1. gas-phase dissociation Si(nPr)F3 → SiF3 + nPr: r2SCAN-D4//ωB97X-D3(BJ) (remark: not checked against measurements) bond dissociation energy at 0 K 3.86 eV
2. gas-phase dissociation ZnMe(CH2SiMe3) → Zn(CH2SiMe3) + CH3: ωB97M-V//ωB97X-D3(BJ) (remark: not checked against measurements) bond dissociation energy at 0 K 3.17 eV
3. CCl₂CH + Cl channel of gas-phase C₂HCl₃ dissociation, parent molecule: trichloroethylene: B2GP-PLYP-D3(BJ)//ωB97X-D3(BJ) (remark: not checked against measurements) bond dissociation energy at 0 K 3.99 eV
4. gas-phase dissociation SnCl3(OEt) → SnCl2(OEt) + Cl: r2SCAN-D4//ωB97X-D3(BJ) (remark: not checked against measurements) bond dissociation energy at 0 K 3.48 eV
5. the gas-phase dissociation SiMe3(NMe2) → SiMe3 + NMe2: B2GP-PLYP-D3(BJ)//ωB97X-D3(BJ) (remark: not checked against measurements) bond dissociation energy at 0 K 4.04 eV
6. the gas-phase dissociation MoCp(CO)2(NO) → MoCp(CO)2 + NO: r2SCAN-D4//ωB97X-D3(BJ) (remark: not checked against measurements) bond dissociation energy at 0 K 3.78 eV
7. the gas-phase dissociation ZrCl(NMe2)2 → Zr(NMe2)2 + Cl: ωB97M-V//ωB97X-D3(BJ) (remark: not checked against measurements; a ground state's spin is unsure; spin-contaminated) bond dissociation energy at 0 K 5.46 eV
8. FeI(CO) + I channel of gas-phase FeI₂(CO) dissociation: B2GP-PLYP-D3(BJ)//ωB97X-D3(BJ) (remark: not checked against measurements) bond dissociation energy at 0 K 1.94 eV